triclinic La₂MgO₁₂Sr₂Zr₃ (P1), temperature: 300 by DFT-HSE06 => κ_ph at 300 K along the most thermally conductive direction, from the BTE at the HSE06 level 3.18 W m-1 K-1, average isotopically pure lattice thermal conductivity at 300 K (BTE, HSE06) 3.02 W m-1 K-1, 4ph share of the total scattering rate of heat-carrying phonons at 300 K (HSE06 phonon BTE) 7.4 %, κ-weighted median phonon MFP (HSE06, BTE, 300 K) 50.0 nm, lattice thermal conductivity along the a axis at 300 K from the Boltzmann transport equation with HSE06 2.74 W m-1 K-1, κ_ph,b (300 K, HSE06 BTE) 3.15 W m-1 K-1
tetragonal Au₄BaGa₄ (I4/m), element: Ba by r²SCAN, harmonic => softest optical mode frequency at the Γ point (r2SCAN, negative for an unstable mode) 28 cm-1, frequency of the top phonon branch at Γ at the r2SCAN level, ignoring LO-TO splitting 218 cm-1, minimum r2SCAN phonon frequency at cell-doubling zone-boundary points (negative if imaginary) 13 cm-1, frequency of the most unstable phonon mode from r2SCAN (negative, or 0 if all modes are stable) 0 cm-1, maximum phonon frequency (r2SCAN) 222 cm-1, mean phonon wavenumber at the r²SCAN level 108 cm-1
monoclinic Ag₂CuMnO₄ (P2/m) by r²SCAN+U => Λ_50 (r2SCAN+U phonon BTE, 300 K) 20.3 nm, r2SCAN+U BTE 4ph share of heat-carrying phonon scattering at T = 300 K 20.0 %
monoclinic Au₂Pb₂Pd (C2/c) by DFT-r2SCAN => magnetic moment 0.00 μB per atom